O vacancy near the interface of nitrided SiO2 on 4H-SiC(11-20), distance to interface 1 = 3.4 Å, in a-SiO2, Si coordination number 2; hybrid DFT (HSE06) (remark: one site in one model; a metastable level; this method missed its lab check); (+2/+1) charge transition level above the VBM of 4H-SiC 0.19 eV; (+2/+1) level below EC of 4H-SiC 2.94 eV; +2/+1 trap level above the valence band edge of amorphous SiO2 2.74 eV; CTL (+2/+1) depth below the a-SiO2 CBM 4.73 eV